Simulation summary

compound  system  method  remark  result
CHC adsorbed on Ru(10-11)  -  rev-vdW-DF2  -  smallest bond length between C of the adsorbate and Ru of the surface 2.12 Å; C–C bond distance in the adsorbate 1.39 Å; internal C-H bond length of the adsorbate 1.09 Å
the C11b MoSi2(110) / 7.1 F atoms per nm² / C11b MoSi2(110) junction  listed from the bottom up, close-packed rows parallel  r²SCAN  this method missed its lab check; an idealized interface; the parted faces rebuild; a lower structure may exist  work of separation at the weakest cut 2.18 J/m²
amorphous Al2O3 with 7.2 OH per nm²  O atom (bonded to C) of intact adsorbed RuCpEt(CO)2, coverage 0.90 per nm²  HSE06 ΔSCF on r2SCAN+rVV10 geometries  its lab check passed, but had no case like this; one small patch, and a learned potential made the glass; the surface is metastable, as it has a lower form  E<sub>B</sub>(O 1s) (adsorbate-free surface E<sub>vac</sub> = 0, calibrated to one experimental line) 538.87 eV; XPS chemical shift of O 1s from the substrate component 2.88 eV
gas-phase dissociative ionization e⁻ + TeMeBr → TeMe⁺ + Br + 2 e⁻  -  r2SCAN-D4//ωB97X-D3(BJ)  not checked against measurements  0 K thermochemical threshold energy 10.50 eV
a-InGaZnO<sub>4</sub> at a low density of 5.24 g/cm³  H atom (neighbours Zn at 1.74 Å (which has 3 O), Zn at 1.76 Å (4 O); nearest O at 2.39 and 2.49 Å) with the most spin in its sphere at interstitial H (charge 0; as H on metal; nearest metals Zn at 1.7 Å, Zn at 1.8 Å, In at 3.0 Å, Zn at 3.1 Å and Ga at 3.5 Å)  r²SCAN  a learned potential made the glass; the structure isn't a minimum in HSE06; this form is never the stable one in HSE06  ¹H Fermi contact hyperfine coupling 728 MHz; ¹H HFCC (smallest-magnitude principal component) 726 MHz; ¹H A-tensor principal value (middle by absolute value) 727 MHz; ¹H HFCC (largest-magnitude principal component) 731 MHz
rutile TiO2 with 2 In for Ti and 2 Ta for Ti in 8 formula units  lowest arrangement found, stress-free, space group Ima2  HSE06 on r2SCAN+rVV10 geometries  not checked against measurements  calculated band gap 3.86 eV
gas-phase dissociation MgMe → Mg + CH3  -  PBE0-D3(BJ)//ωB97X-D3(BJ)  not checked against measurements  bond dissociation energy (BDE) at 0 K 1.12 eV
CH<sub>3</sub>CH<sub>2</sub>CH<sub>2</sub>* → CH<sub>3</sub>CHCH<sub>2</sub>* + H* step on the Si-terminated RhSi(011) slab (MnP prototype, axes b < a < c)  -  rev-vdW-DF2  not checked against measurements  reaction energy with each species adsorbed separately 0.61 eV
a-Al<sub>2</sub>O<sub>3</sub>-coated a-InGaZn<sub>4</sub>O<sub>7</sub>  Al atom (bonded to 5 O at 1.83 to 1.94 Å; 3.7 Å from the defect's centre; 3.6 Å into the amorphous Al2O3 from the interface) at an O vacancy with added 2 H (charge +2; 0.1 Å into the amorphous Al2O3 from the interface) in a stack  r2SCAN ΔSCF on HSE06 geometries  atoms' shifts narrowly missed their lab check; one small model of the interface; includes a wider rearrangement of the stack; atoms move off their sites; the frozen core made Al's shifts 12% off in test molecules  Al 2p CLS vs. mean BE inside defect-free a-Al<sub>2</sub>O<sub>3</sub> 1.53 eV
m-hafnium dioxide  Co<sub>Hf</sub>, charge +2, spin 3/2, about C1 symmetry, nucleus: O with 3 Hf at 2.06 to 2.12 Å, 5.2 Å from the atom with the most spin  PBEsol on HSE06 geometries  a lower, rearranged state exists; the ground state is unsure; another electronic state than HSE06's  isotropic hyperfine parameter a for ¹⁷O -2.77 MHz; ¹⁷O axial hyperfine parameter b with A∥ = a + 2b -5.02 MHz; ¹⁷O quadrupole coupling constant -0.82 MHz; site spin magnetisation (Voronoi-cell integration) 0.099 electrons
P21/c monoclinic phase of HfO<sub>2</sub> with Sc dopants at 6.25% of cation sites and charge-neutralizing O vacancies at 1.56% of sites  ε<sub>xx</sub> = ε<sub>yy</sub> = +3% referred to the polar phase's (001) plane, this phase's own lowest-energy orientation, one SQS realization, Hf<sub>30</sub>Sc<sub>2</sub>O<sub>63</sub>  DFT-LDA  not checked against measurements  ε<sub>r</sub>^S (static, mean) 17.6; clamped out-of-plane static permittivity, with the long and twofold axes both in the film plane 19.4; average ion-clamped dielectric constant ε<sub>∞</sub> 4.92; smallest principal component of the clamped static dielectric tensor 15.1; intermediate principal static dielectric constant at constant strain 18.2; ε<sub>max</sub>^S (static, largest principal value) 19.4
interstitial hydrogen close to the interface of SiO<sub>2</sub> with the (001) face of silicon (model 2)  0.4 Å deep in the Si from interface 2, bonds to 2 Si at charge +1 vs. 1 Si at charge -1  HSE  one site in one model; a metastable level; this method missed its lab check; includes rebonding  vertical charge transition level above the Si VBM (charge 0 → -1) 1.15 eV; E<sub>rel</sub> (q: 0 → -1, after the vertical transition) 0.36 eV; vertical charge transition level above the Si VBM (charge -1 → 0) 0.36 eV; E<sub>rel</sub> (q: -1 → 0, after the vertical transition) 0.43 eV; ΔQ (0/-1) 2.4 amu^½ Å
bare Mo(110) surface  reaction Ru(tmm)(CO)3 → Ru(tmm)(CO)2* + CO* (Ru(tmm)(CO)3 = tricarbonyl(trimethylenemethane)ruthenium) at a full inhibitor layer of acetic acid (bound by AcOH → C2H3O* + O* + ½ H2; 3.9 per nm²), less one molecule per cell,, 1.54 nm² supercell, gas pressure 10 Pa  transition-state theory on rev-vdW-DF2//r2SCAN+rVV10  not checked against measurements; from a constrained structure, not a true saddle; the inhibitors move aside, over an unknown barrier; the top may be a constrained point on the way into the layer; with estimated vibrations  log10 of the rate constant from the adsorbed state in s⁻¹ at 250 °C -0.9
asymmetric 65° grain boundary (5 -2 11)/(-6 -1 9) in D022 Al3Ti  -  r²SCAN  without spin, though a magnetic state lies lower  radius of the largest sphere containing no nuclei 2.13 Å
Co at the coincidence interface of Ir(111) with O-terminated α-quartz SiO2(0001)  one solute atom per 0.83 nm², matched at 13:4 surface cells, rotated by 13.9°, SiO2 strained by -0.4% and -0.4%  r²SCAN  not checked against measurements; an idealized interface, with no sites tried inside the SiO2; the partner has distorted  E<sub>seg</sub> at the most favorable segregation site, relative to a substitutional site in bulk Ir (negative if bound) -0.85 eV
dissociation of adsorbed CO<sub>2</sub> into adsorbed CO and O on O-precovered Rh(211) (15.0 O atoms per nm²)  surface cell area 1.07 nm²  r2SCAN+rVV10//rev-vdW-DF2  the same calculation in rev-vdW-DF2 missed its lab check on clean surfaces' barriers; the barrier may be too high, as the path starts above the reactants' lowest state; the layer rearranges into a higher form than its reference, and a lower one may exist; the search may have missed a lower arrangement of the layer; the slab's lower magnetic state isn't used  apparent activation barrier, referenced to the gas-phase reactant 2.02 eV